First-principles data

According to r2SCAN+rVV10, the reaction As-As + H2O → As-OH + H-As of one molecule with one As-As bond in amorphous As2Se3 (at one 2.57 Å bond picked for a low transition state and for a low product, with the attacked As bonded to 2 Se and 1 As, and the leaving As to 2 Se and 1 As at angles of 97° and 98° to the bond, with the molecule beside it, before it reacts) (remark: a learned potential made the glass) has an interatomic distance between the attacked and leaving arsenic atoms of 2.56 Å, an As–O_mol distance at the attacked As of 5.18 Å, an O–H distance (O from the molecule, H the transferred atom) of 0.97 Å and a d(As_leaving–H_transferred) of 5.87 Å.
According to HSE06 (partly with r2SCAN force constants) + T-matrix and Boltzmann transport, N on O's site in wurtzite ZnO in P63mc (charge -1, no free-carrier scattering, 1e20 defects/cm³, averaged over directions) (remark: the same calculation in r2SCAN missed its lab check on dopants that give free carriers; the defect's scattering is probably a little low) has a LTC at 300 K with a 20 nm boundary MFP of 10.5 W/(m K), a LTC at 300 K with a 100 nm boundary MFP of 21.4 W/(m K) and a LTC at 300 K with a 1000 nm boundary MFP of 37.0 W/(m K).
At the ωB97M-V/SMD//B3LYP-D4 level, the aqueous cleavage of the Ti-O bond of Ti(OH)3-OSi(OH)3 (a cluster model of a silicate of Ti) by acid hydrolysis with H3O⁺ (3 further explicit waters, etchant at 1 mol/L, hydrolysis) (remark: this method missed its lab check; the metal has fewer neighbors than in many solids, so may react far more easily than its film; the metal may hold too few waters; ωB97M-V's barriers on metals are below measured ones; forms with a further bridge, which can be much lower, were left out) shows a gas-phase electronic energy term in the Gibbs free energy barrier ΔG‡ at 25 °C of -75.9 kJ/mol, an implicit-solvent correction to the activation free energy at 25 °C of 25.3 kJ/mol, a zero-point vibrational energy (ZPVE) contribution to the Gibbs energy of activation at 25 °C of 18.2 kJ/mol, a ΔH_therm contribution to ΔG‡(25 °C) of -7.5 kJ/mol and a −TΔS contribution to ΔG‡ at 25 °C of 72.2 kJ/mol.
At the PBE0-D3(BJ) level, gaseous Ni(CO)2 shows a permanent electric dipole moment of 1.18 D, an E_HOMO of -6.76 eV, a computed HOMO-LUMO energy gap of 4.55 eV, a vibrational zero-point energy of 41.0 kJ/mol, a standard molar entropy at 298 K of 310 J/(mol K) and a harmonic ν̃ of the most intense IR band of 2100 1/cm.
At the HSE06 level, hexagonal MoP (molybdenum monophosphide) in P6̄m2 (remark: not checked against measurements) shows a total Fermi surface area, summed over both spins of 25.9 Å⁻², a v_F (Fermi-surface average) of 8.22 ×10⁵ m/s and a N(E_F) of 0.307 states/(eV atom).
According to r2SCAN+rVV10, the etch step *AlF2 + *F → AlF3(g) (the Al is an adatom, and takes F from the terrace) on RuAl(110) with 9.0 F per nm² on its terrace (in-plane supercell area: 1.00 nm2) (remark: not checked against measurements; other bonds change too; r2SCAN+rVV10's magnetism here may be an artefact) has a desorption energy (E_des) of the gas-phase product of 1.94 eV.
According to r²SCAN, β-Ga₂O₃ (C2/m) with substitutional Ta_Ga at a concentration of 3.2×10²¹ cm⁻³ (8.33% of Ga sites) (periodic array of neutral dopants, site beside 6 O, at the undoped r2SCAN lattice) (remark: not checked against measurements) has a direction-averaged linear strain of the lattice at zero stress of 1.243 %, a lattice strain along a if the cell were freed of 0.957 %, a lattice strain along b if the cell were freed of 1.813 %, a lattice strain normal to a and b if the cell were freed of 0.961 %, a dopant-induced linear strain normalized to dopant density of 3.92 Å³ and a computed ΔE_g from dopant-induced strain only of -0.293 eV.
According to rev-vdW-DF2, the reaction Ru(chd)* → Ru(cyclo[CH2CHCHCHCHCH])* + H* on Ru(0001) (chd: 1,3-cyclohexadiene) (remark: this method puts whole depositions too far uphill) has a Δ_rE for separately adsorbed species of -0.44 eV.
According to r²SCAN, an In atom (bonded to 5 O; 3.43 Å from the defect) at interstitial H (charge +1; as a hydroxyl; nearest metals In at 2.7 Å, Zn at 2.8 Å, In at 2.8 Å, In at 3.1 Å and In at 3.1 Å) in amorphous InGaZnO₄ quenched at 270 K/ps (remark: such values missed their lab check, which had only other elements; a learned potential made the glass; includes a lasting rearrangement of the glass) has a ¹¹⁵In C_Q of 313 MHz and an asymmetry parameter of the nuclear quadrupole interaction of 0.27.
According to DD-PBE0 on HSE06 geometries, a vacant O site adjacent to a vacant O site in orthorhombic Si₂N₂O (disilicon dinitride oxide) in Cmc2₁ (charge +1, spin 1/2, about Cs symmetry, nucleus: N with 3 Si at 1.69 to 1.78 Å, 1.69 Å from the atom with the most spin, mean of 2 alike) (remark: this charge is never the stable one) has an isotropic part of the nitrogen-14 hyperfine tensor of 13.3 MHz, an axial part b of the ¹⁴N hyperfine interaction (A∥ = a_iso + 2b) of 3.12 MHz, a quadrupolar coupling constant C_Q for nitrogen-14 of -2.22 MHz and a net spin within the atom's Voronoi cell of 0.059 electrons.
At the RPBE//rev-vdW-DF2 level, the reaction SiBr2Cl2* → SiBr2Cl* + Cl* on Si-terminated C54-TiSi2(111) (remark: the reactant is unbound in this method, so this means little) shows a forward barrier E_a,fwd, referenced to the adsorbed reactant of 0.82 eV.
At the ωB97M-V//PBE0-D3(BJ) level, the gas-phase reaction SiHCl3 → SiCl3 + H shows a bond dissociation enthalpy at 298 K of 387.9 kJ/mol, a G(products) − G(reactants) at 298 K and 1 bar of 352 kJ/mol, a G(products) − G(reactants) at 500 K and 1 bar of 327 kJ/mol and a G(products) − G(reactants) at 700 K and 1 bar of 301 kJ/mol.
At the r2SCAN-D4//ωB97X-D3(BJ) level, the gas-phase dissociative electron attachment e⁻ + Al(MeCp) → Al + MeCp⁻ (remark: not checked against measurements) shows a thermochemical threshold at 0 K of 2.29 eV.
At the r2SCAN+rVV10 on r2SCAN geometries level, an extra Ru atom in amorphous Nb2O5 (charge 0, mean over cells) (remark: not checked against measurements; a learned potential made the glass) shows a ΔE‡ for 10 Å migration from the lowest-energy site of 2.28 eV.
According to ωB97M-V//PBE0-D3(BJ), the gas-phase reaction V(OiPr)4 → VH(OiPr)3 + Me2CO (remark: not checked against measurements; the saddle lies below the separated products) has an enthalpy of activation at 298 K (one step) of 174.5 kJ/mol, a Gibbs activation energy of the one-step reaction at 298 K and 1 bar of 173 kJ/mol, a Gibbs activation energy of the one-step reaction at 500 K and 1 bar of 171 kJ/mol and a Gibbs activation energy of the one-step reaction at 700 K and 1 bar of 170 kJ/mol.
At the transition-state theory on r2SCAN+rVV10 level, the etch step (*Si)SiF3 + H2O(g) → *SiH + SiF3(OH)(g) (H2O breaking the last Si-Si back bond; once the site has reacted with 2 HF) on Si(111), with one H on each top Si atom (1.15 nm² cell) (remark: this method missed its lab check on barriers; a lower path may exist) shows a log10 of the reaction rate per free site (s⁻¹) from the gas at 1 Torr and 25 °C of -19.8, a log10 of the reaction rate per free site (s⁻¹) from the gas at 1 Torr and 250 °C of -10.3, a log10 of the reaction rate per free site (s⁻¹) from the gas at 1 Torr and 600 °C of -5.2, a log10 of the rate coefficient in s⁻¹ for crossing the activation barrier from the adsorbed state, 25 °C of -13.7 and a log10 of the rate coefficient in s⁻¹ for crossing the activation barrier from the adsorbed state, 250 °C of -3.2.
At the r²SCAN level, the 4H polytype of SiC (P6₃mc) with phosphorus substituted for 6.25% of its carbon atoms (3.0×10²¹ dopants per cm³) (charge-neutral periodic doping, hexagonal site bonded to 4 silicon atoms, cell fixed to the undoped r2SCAN lattice, dopant site symmetry 3m, no spin-orbit interaction) (remark: not checked against measurements; another form is close in energy, and other methods may prefer it; its carriers are neither clearly free nor bound) shows a doping-induced valence band edge shift (aligned at the host cores) of 0.325 eV, a band-unfolding weight of the VBM state of 63 % and a P character of the VBM of 27 %.
According to r2SCAN+rVV10, the etch step Br2(g) → Br (on 1 Mg) + Br (on 1 O) (Br2 breaking its Br-Br bond) on clean MgO(100) surface (lateral cell size: 1.41 nm²) (remark: charges from the smooth valence density) has a Bader charge on the reacting Mg in the TS of 1.68 e and a Bader charge on the reacting O in the TS of -1.17 e.
At the ωB97X-D3(BJ) level, the product adduct in the gas-phase ligand-exchange reaction of TiF₄ with Al(C₂H₅)₃ to give Ti(C₂H₅)F₃ and Al(C₂H₅)₂F (singlet state) shows an Al–F separation for the bond created by the reaction of 1.81 Å and a MBO(Al–F) for the bond formed during the reaction of 0.58.
According to DD-PBE0, interstitial H in amorphous In-Ga-Zn oxide (In:Ga:Zn = 1:3:6) (mean over samples) (remark: a learned potential made the glass; the activation energy is too high, to judge by measurements) has a minimax barrier for long-range diffusion starting at the lowest-energy site, charge state +1 of 1.28 eV.
According to rev-vdW-DF2 on r2SCAN+rVV10 geometries, Ti adatom on free-standing single-layer 1H-MoS₂ under 6% biaxial tensile strain, with one S vacancy in the top face and one in the bottom face as close as possible (remark: not checked against measurements; the saddle is unconfirmed; assumes that the spin changes freely; leaving the opening costs more) has an energy barrier for passing through the monolayer from the landing site of 0.88 eV.
According to rev-vdW-DF2, the band of the wag of NH2 bonded to Ga (mixed with the torsion of NH3 bonded to Ga; torsion of NH2 bonded to Ga; the 3rd highest in wavenumber of 3 such; 2 modes per cell) on GaN(0001) slab with its topmost Ga atoms present as 75% Ga–NH₂ and 25% Ga–NH₃ (slab model with a cell area of 1.0 nm²) (remark: not checked against measurements; the slab has an unscreened polarization field) has an IR intensity per cell with the field normal to the surface of 0.0 km/mol.
At the ωB97M-V//ωB97X-D3(BJ) level, the gas-phase dissociative ionization e⁻ + BMeEt → BMe⁺ + C2H5 + 2 e⁻ (remark: not checked against measurements) shows a thermochemical threshold at 0 K of 11.75 eV.
At the r²SCAN level, an O atom (bonded to 2 In, 1 Ga and 1 Zn; 3.42 Å from the defect) at interstitial H (charge +1; as a hydroxyl; nearest metals Zn at 2.4 Å, Zn at 2.5 Å, Zn at 2.7 Å, Ga at 3.1 Å and Ga at 3.1 Å) in amorphous In-Ga-Zn oxide (In:Ga:Zn = 1:2:1) (remark: such values missed their lab check; a learned potential made the glass; the sign means little, as η is near 1) shows a ¹⁷O quadrupolar coupling constant C_Q of -2.87 MHz and an asymmetry parameter of the nuclear quadrupole interaction of 0.96.
According to DD-r2SCAN, a Mn atom occupying a Hf lattice site in monoclinic ordered Hf₀.₅Zr₀.₅O₂ in Pc (total spin moment of 3 μB in the 0 charge state and 4 μB in the -1 charge state) (remark: the host also self-traps holes; such values missed their lab check) has a vertical transition energy for radiative hole capture, initial charge state -1 of 0.77 eV and a vertical absorption energy for exciting a valence band electron to the defect at charge 0 of 3.70 eV.
At the DD-r2SCAN level, a Cr atom occupying an Al lattice site in alpha-aluminum(III) oxide (total spin moment of 1 μB in the +2 charge state and 2 μB in the +1 charge state) shows a configuration-coordinate difference ΔQ between the q = +2 and q = +1 equilibrium geometries of 1.41 amu^½ Å and a largest shift in atomic position between the relaxed +2 and +1 charge states of 0.17 Å.
According to r2SCAN with spin–orbit coupling + Boltzmann transport with a constant relaxation time, Nb5GaSn2 in I4/mcm (r2SCAN structure) (remark: the same calculation in r2SCAN missed its lab check on Hall coefficients for a constant mean free path) has an ordinary Hall effect (OHE) coefficient in a weak a-axis magnetic field at 295 K (negative for electrons) of 1.05 ×10⁻¹⁰ m³/C, an ordinary part of the weak-field Hall coefficient at 295 K for H//c (R_H < 0 if electron-like) of -20.7 ×10⁻¹⁰ m³/C and a directional mean of the ordinary Hall coefficient for ω_cτ ≪ 1 at 295 K (R_H < 0 for electrons) of -6.19 ×10⁻¹⁰ m³/C.
At the r²SCAN level, wurtzite GaN with Sc on 25% of the cation sites ((0001) film at +3% biaxial strain, one quasi-random Ga36Sc12N48 cell) (remark: the same calculation in HSE06 missed its lab check) shows a computed band-gap energy (counting any defect levels) of 2.37 eV.
According to rev-vdW-DF2, H2 adsorbed on Mo(110) precovered with 8.9 Cl per nm² (1.12 nm² cell) (remark: this method missed its lab check on clean surfaces; it may split as it lands; it binds differently on the clean surface) has a change in adsorption energy relative to the clean surface (positive = weaker binding) of 0.35 eV.
According to ωB97M-V//r2SCAN+rVV10, the reaction La(CH3)* + F* + CH4(g) → La(CH3)2* + HF(g) at a top La atom (originally bonded to 9 F) on LaF₃(0001) (in-plane supercell area: 1.33 nm2) (remark: not checked against measurements) has a reaction energy of the ligand uptake step of 2.99 eV.
According to LAK ΔSCF on r2SCAN geometries, an O atom (neighbours In at 1.99 Å (which has 5 O), In at 2.06 Å (6 O), In at 2.11 Å (6 O)) in glassy In₂O₃ (quenched, defect-free, sample ID 3) (remark: not checked against measurements; a learned potential made the glass) has an O 1s core-level shift (CLS) from the mean O binding energy in the pristine film of -0.41 eV.
According to r²SCAN, an Al atom occupying a Ge lattice site adjacent to a vacant O site in argutite (germanium(IV) oxide) (charge state -1) (remark: the vacancy's electrons may be shared out unevenly) has a Bader charge on a single O atom at 3.6 Å from the defect centre of -1.28 e.